Tb$_2$Cu(SO$_4$)$_2$(TeO$_3$)$_2$ (No. 2); r2SCAN; K/μ: 1.65; speed of sound (longitudinal): 4.43 km s⁻¹; shear wave velocity: 2.57 km s⁻¹; average speed of sound: 2.85 km s⁻¹; characteristic Debye temperature Θ: 357 K; glass limit of κ$_{lat}$: 0.94 W/mK
ordered In$_{0.5}$Al$_{0.5}$F$_2$ (No. 123); r2SCAN; zz component of the In electric-field-gradient tensor in its principal axis system: 2.16 ×10²¹ V/m²; quadrupole asymmetry parameter for indium: 0.00; In quadrupolar coupling constant C$_Q$ (absolute value): 40.3 MHz; highest ν$_{NQR}$(In): 6.71 MHz; zz component of the Al electric-field-gradient tensor in its principal axis system: -2.13 ×10²¹ V/m²; quadrupole asymmetry parameter for aluminum: 0.00
InCrF4 (C2/m); r²SCAN+U+rVV10; energy above the hull (EAH): 49 meV atom⁻¹; crystal density: 4.20 g cm⁻³
V$_5$Mo$_4$Ni (No. 123); r2SCAN; Re(ε) at 633 nm: -4.3; imaginary part of the relative permittivity at 633 nm: 28
PbRaSe2 (Pmm2); r²SCAN+rVV10; energy offset between the first and second valence bands: 0.24 eV
CsNaTiS3 (C2/c); r²SCAN+rVV10; average volume per atom: 26.1 Å^3/atom
tetragonal Heusler Rh$_2$FeSn; r2SCAN; d$_{NN}$(Rh–Fe): 2.71 Å; d$_{NN}$(Rh–Sn): 2.71 Å
CuGeO3 (R-3); r²SCAN shifted to the HSE06 gap; RI at 589 nm (polarization ⊥ c): 1.65; n (E ∥ c, λ = 589 nm): 1.72